Within LDA, a (100) surface slab of VO2 (film thickness ~11 Å) is found to have an electron work function of 6.03 eV. ZnCs2Cl4 (space group P21/m) was studied in PET-OMat-S (machine-learned potential), where its VRH shear modulus G equals 3.34 GPa, its Hill Young's modulus EH equals 8.54 GPa, its maximum zone-centre phonon frequency ω_max of the modelled cell equals 276.0 1/cm, its Poisson's ratio from the Hill-averaged bulk and shear moduli equals 0.280, its polycrystalline longitudinal sound velocity equals 1.910 km s⁻¹ and its shear sound speed (polycrystalline) equals 1.056 km s⁻¹.